When Ba4O3 (P-43m) is calculated with N12, the polycrystalline shear modulus in the Voigt-Reuss-Hill approximation is 10.37 GPa, the Young's modulus (Voigt–Reuss–Hill average) is 28.27 GPa, the elastic stiffness constant C11 is 43.16 GPa, the elastic stiffness constant C12 is 29.93 GPa, the elastic stiffness constant C44 is 14.03 GPa and the Poisson's ratio (Hill) is 0.363.
When Nb2TiB2 (P4/mbm) is calculated with MACE-MPA-0 (machine-learned potential), the polycrystalline shear modulus in the Voigt-Reuss-Hill approximation is 154.6 GPa, the Young's modulus (Voigt–Reuss–Hill average) is 385.2 GPa, the elastic stiffness constant C11 is 424.4 GPa, the elastic stiffness constant C12 is 153.2 GPa, the elastic stiffness constant C13 is 170.6 GPa and the elastic stiffness constant C33 is 438.5 GPa.
We ran EAM (force field) on Ni3PdCo4 (C2/m) and found that its polycrystalline shear modulus in the Voigt-Reuss-Hill approximation is 62.09 GPa, its Young's modulus (Voigt–Reuss–Hill average) is 166.3 GPa, its Poisson's ratio (Hill) is 0.339, its polycrystalline longitudinal elastic wave velocity vl is 5.253 km/s, its transverse acoustic velocity vT in polycrystalline form is 2.590 km/s and its θD from elastic constants is 382.2 K.
We ran PET-OMat-S (machine-learned potential) on SnTiBa2O6 (Fm-3m) and found that its polycrystalline shear modulus in the Voigt-Reuss-Hill approximation is 89.44 GPa, its Young's modulus (Voigt–Reuss–Hill average) is 222.6 GPa, its alloy formation enthalpy from the P4mm parent compounds BaTiO3 and BaSnO3 is -2.150 meV atom⁻¹, its Poisson's ratio (Hill) is 0.244, its polycrystalline longitudinal elastic wave velocity vl is 6.419 km/s and its transverse acoustic velocity vT in polycrystalline form is 3.733 km/s.
When MoW4Ta3 (P4/mmm) is calculated with PET-OMAD-S (machine-learned potential), the polycrystalline shear modulus in the Voigt-Reuss-Hill approximation is 78.07 GPa, the Young's modulus (Voigt–Reuss–Hill average) is 211.6 GPa, the elastic stiffness constant C11 is 356.2 GPa, the elastic stiffness constant C12 is 191.0 GPa, the elastic stiffness constant C13 is 188.0 GPa and the elastic stiffness constant C33 is 349.6 GPa.
When Zn3PtY3Si2 (P-62m) is calculated with PET-OMAD-S (machine-learned potential), the polycrystalline shear modulus in the Voigt-Reuss-Hill approximation is 58.67 GPa, the Young's modulus (Voigt–Reuss–Hill average) is 145.6 GPa, the elastic stiffness constant C11 is 154.4 GPa, the elastic stiffness constant C12 is 40.70 GPa, the elastic stiffness constant C13 is 76.04 GPa and the elastic stiffness constant C33 is 156.1 GPa.
We ran PET-OMat-S (machine-learned potential) on AgCoLa2 (P2_1/m) (remark: doubtful: it relaxed to a cell whose proportions differ from the given one's by over 8%) and found that its polycrystalline shear modulus in the Voigt-Reuss-Hill approximation is 8.86 GPa, its Young's modulus (Voigt–Reuss–Hill average) is 24.96 GPa, its Poisson's ratio (Hill) is 0.409, its polycrystalline longitudinal elastic wave velocity vl is 2.838 km/s, its transverse acoustic velocity vT in polycrystalline form is 1.112 km/s and its θD from elastic constants is 127.0 K.
We ran SevenNet-l3i5 (machine-learned potential) on Au2NaCs3As2 (Pm) and found that its polycrystalline shear modulus in the Voigt-Reuss-Hill approximation is 4.21 GPa, its Young's modulus (Voigt–Reuss–Hill average) is 11.40 GPa, its highest Γ-point phonon frequency of the simulation cell is 219.2 cm^-1, its Poisson's ratio (Hill) is 0.355, its polycrystalline longitudinal elastic wave velocity vl is 1.875 km/s and its transverse acoustic velocity vT in polycrystalline form is 0.889 km/s.
We ran PET-OMat-S+D3(BJ) (machine-learned potential) on Al3GaInAs3Sb2 (C222) and found that its polycrystalline shear modulus in the Voigt-Reuss-Hill approximation is 30.81 GPa, its Young's modulus (Voigt–Reuss–Hill average) is 78.83 GPa, its highest Γ-point phonon frequency of the simulation cell is 358.8 cm^-1, its alloy formation enthalpy from the I-4m2 parent compounds Ga2Al3As3Sb2 and In2Al3As3Sb2 is -0.274 meV atom⁻¹, its Poisson's ratio (Hill) is 0.279 and its estimated Vickers hardness (empirical correlation) is 4.652 GPa.
When AgMgSr (P4/nmm) is calculated with PET-OMat-S (machine-learned potential), the polycrystalline shear modulus in the Voigt-Reuss-Hill approximation is 13.89 GPa, the Young's modulus (Voigt–Reuss–Hill average) is 35.66 GPa, the elastic stiffness constant C11 is 40.38 GPa, the elastic stiffness constant C12 is 19.60 GPa, the elastic stiffness constant C13 is 21.28 GPa and the elastic stiffness constant C33 is 42.49 GPa.
When PtAu4Ag (Cmc21) is calculated with EAM (force field), the polycrystalline shear modulus in the Voigt-Reuss-Hill approximation is 31.86 GPa, the Young's modulus (Voigt–Reuss–Hill average) is 89.60 GPa, the Poisson's ratio (Hill) is 0.406, the polycrystalline longitudinal elastic wave velocity vl is 3.330 km/s, the transverse acoustic velocity vT in polycrystalline form is 1.323 km/s and the θD from elastic constants is 175.0 K.
When CaAsP (Pm) is calculated with r2SCAN meta-GGA (remark: doubtful: the cells may differ in a second way, such as a distortion that only some of them made, so their differences needn't come from the stated change), the polycrystalline shear modulus in the Voigt-Reuss-Hill approximation is 33.32 GPa, the Young's modulus (Voigt–Reuss–Hill average) is 82.85 GPa and the alloy formation enthalpy from the P21/m parent compounds CaAs2 and CaP2 is 23.5 meV atom⁻¹.
We ran PET-OMat-S (machine-learned potential) on Pt3Fe2 (Fdd2) and found that its polycrystalline shear modulus in the Voigt-Reuss-Hill approximation is 37.75 GPa, its Young's modulus (Voigt–Reuss–Hill average) is 106.6 GPa, its Poisson's ratio (Hill) is 0.411, its polycrystalline longitudinal elastic wave velocity vl is 3.980 km/s, its transverse acoustic velocity vT in polycrystalline form is 1.543 km/s and its θD from elastic constants is 213.1 K.
When Zn2Hf3 (P4/mmm) is calculated with PET-MAD-S 1.6 (machine-learned potential), the polycrystalline shear modulus in the Voigt-Reuss-Hill approximation is 33.48 GPa, the Young's modulus (Voigt–Reuss–Hill average) is 91.18 GPa, the elastic stiffness constant C11 is 144.0 GPa, the elastic stiffness constant C12 is 84.35 GPa, the elastic stiffness constant C13 is 101.9 GPa and the elastic stiffness constant C33 is 123.8 GPa.
We ran PET-OMat-S (machine-learned potential) on Al4Pt3Co (R3) and found that its polycrystalline shear modulus in the Voigt-Reuss-Hill approximation is 74.59 GPa, its Young's modulus (Voigt–Reuss–Hill average) is 196.0 GPa, its highest Γ-point phonon frequency of the simulation cell is 359.8 cm^-1, its alloy formation enthalpy from the P213 parent compounds PtAl and CoAl is -0.955 meV atom⁻¹, its Poisson's ratio (Hill) is 0.314 and its polycrystalline longitudinal elastic wave velocity vl is 5.001 km/s.
We ran PET-OMat-S (machine-learned potential) on MgScZr (P4/nmm) and found that its polycrystalline shear modulus in the Voigt-Reuss-Hill approximation is 25.01 GPa, its Young's modulus (Voigt–Reuss–Hill average) is 64.95 GPa, its elastic stiffness constant C11 is 92.39 GPa, its elastic stiffness constant C12 is 24.02 GPa, its elastic stiffness constant C13 is 47.13 GPa and its elastic stiffness constant C33 is 63.04 GPa.